{"formula": "M-phase (P21/c) ZrO2 (100) film with 6 layers of metal ions and vacuum on both sides", "case": "with 1 HCl taken up on each face per 28 Å² cell", "xc": "HSE06 on r2SCAN+rVV10 geometries", "remark": "this method missed its lab check; sensitive to the arrangement of H; the k-mesh can miss a band edge", "IP (bulk VBM, average of both sides) [eV]": 9.48}
{"formula": "a free-standing (100) film of 4 cation layers cut from cubic (Fm-3m) HfO2", "case": "bare", "xc": "r2SCAN+rVV10", "remark": "not checked against measurements; the film left that phase as it relaxed, and what it became depends on the search; the k-mesh can miss a band edge", "E_vac − E_VBM averaged over both surfaces [eV]": 7.61, "electron affinity E_vac − E_C (avg. of both sides) [eV]": 3.33, "theoretical energy gap (counting any surface states) [eV]": 4.27}
{"formula": "a free-standing (001) film of 4 cation layers cut from tetragonal (P42/nmc) Hf0.5Zr0.5O2", "case": "indexed on a 3.6 × 3.6 × 5.2 Å cell, Hf and Zr in alternate planes, bare", "xc": "one-shot HSE06 on r2SCAN+rVV10 orbitals and geometries", "remark": "not checked against measurements; it may have no barrier to the lower form; only metastable; the k-mesh can miss a band edge", "E_vac − E_VBM averaged over both surfaces [eV]": 8.39, "electron affinity E_vac − E_C (avg. of both sides) [eV]": 3.04, "theoretical energy gap (counting any surface states) [eV]": 5.34}